At the PBEsol level, Mg4ZnSSe4 [P1] shows a hole mass (harmonic mean over directions) of 0.474 m_e, a shear modulus (Hill average) of 17.50 GPa, a Young's modulus (Hill average) of 47.30 GPa, a highest zone-centre vibration of the computed cell of 324.8 cm⁻¹, an energy of mixing from Zn5SSe4 and Mg5SSe4 in the I-4 structure of 8.125 meV/atom and a Poisson's ratio (Hill average) of 0.351.
At the r2SCAN+D3(BJ) level, Y5PtSe4 [I4/mmm] (remark: doubtful) shows a density of states within about 0.2 eV of the Fermi level of 0.450 states/eV per atom.
According to HSE06, the (010) Ti$_{4}$W surface [P2$_{1}$/m] (film 9.1 angstroms in thickness) has a density of states within about 0.2 eV of the Fermi level of 0.865 states/eV per atom.
At the MACE-MPA-0 (machine-learned potential) level, Zr$_{3}$Pt$_{2}$NiGe$_{3}$ [Imm2] shows an elastic Debye temperature of 322.3 K.
At the PBEsol level, Yb6O6SeS2 [P-31m] shows a Poisson's ratio (Hill average) of 0.266, a longitudinal speed of sound in a polycrystal of 5.085 km/s, a transverse speed of sound in a polycrystal of 2.871 km/s and an elastic Debye temperature of 382.8 K.
According to r2SCAN, In$_{8}$AlGaAs$_{10}$ [Cm] has a volume of 27.3 Å³/atom.
According to HSE06, Mo3WRh8 [Cm] has a density of states within about 0.4 eV of the Fermi level of 0.552 states/eV per atom.
According to MACE-MPA-0 (machine-learned potential), Ag$_{5}$Al$_{2}$ [R$\bar{3}$m] has a lowest optical phonon at the zone centre (negative if imaginary) of 33.19 cm⁻¹.